## monoclinic HfO2 (P21/c), N on O's site, on the O site with 3 Hf neighbours at a mean 2.08 Å, net spin 1 μB at charge 0 and 0 μB at charge -1, in a metastable form at charge -1
HSE06 hybrid DFT results
remark: one charge is never the lowest (negative U); the host also self-traps holes; such values missed their lab check
emission FWHM at 0 K for hole capture in charge state -1: 0.52 eV

## Si, complex formed by a substitutional platinum dopant and a hydrogen interstitial (Pt(Si)–H(i)), net spin 0 μB at charge +1 and 1 μB at charge 0
DD-r2SCAN results
remark: such values missed their lab check
emission FWHM at 0 K for electron capture in charge state +1: 0.08 eV
emission FWHM at 0 K for hole capture in charge state 0: 0.05 eV

## 4H-CSi, niobium-on-silicon substitution (NbSi), on the quasi-cubic site of Si, net spin 1 μB at charge 0 and 2 μB at charge -1
HSE06 hybrid DFT results
remark: such values missed their lab check
emission FWHM at 0 K for hole capture in charge state -1: 0.33 eV

## beta-N4Si3, complex formed by a germanium-on-silicon substitution and a nitrogen monovacancy (GeSi–VN), on the N site with 3 Si neighbours at a mean 1.74 Å, net spin 1 μB at charge -2 and 0 μB at charge -3, in a metastable form at charge -3
HISS results
remark: such values missed their lab check
emission FWHM at 0 K for hole capture in charge state -3: 0.58 eV